Simulation summary

Crystal; Symmetry; System; Method; Remark; Result
TaNbSn; I4mm, No. 107; -; DFT-PBEsol; without LO-TO splitting; top optical phonon 214 cm-1
MgCoO3; R-3, No. 148; (10-11) slab, 8.1-Å-thick slab; PET-OMat-S (machine-learned potential); -; surface energy 1.38 J/m2
Al8As7Sb; Cm, No. 8; neutral interstitial Al (Al(i)), 48-atom supercell, referenced to the pure elements; DFT-r2SCAN; doubtful; defect formation energy 3.51 eV
MnBe5Te6; Cm; -; DFT-HSE06; -; net moment 0.42 μB/atom
Mg2GeSiO6; P2_1/c, No. 14; -; DFT-HSE06; -; "lattice constant a 4.851 Å; lattice constant b 5.023 Å; lattice constant c 8.550 Å; density 4.740 g/cm³; mean distance to the nearest neighbour 1.846 Å; β of the conventional cell 124.4 °"
Y4Se5Te; C2/m; -; HSEsol; -; "calculated widest gap near the Fermi level 0.919 eV; calculated gap between filled and empty levels 0.919 eV"
Zr5Ge3; P6_3/mcm, No. 193; Sn atom occupying a Zr lattice site (Sn(Zr)) (8-fold site), 1/20 substitution; DFT-HSE06; -; substitution energy 2.37 eV
Cd3ZnSe4; Pm, No. 6; neutral Cd-site vacancy (V(Cd)) (site 3 of 3), 32 atoms/cell; DFT-HSE06; doubtful: the run may have ended in a false, metastable or unconverged electronic or spin state; "calculated widest gap near the Fermi level 1.678 eV; calculated gap between filled and empty levels 0.000 eV"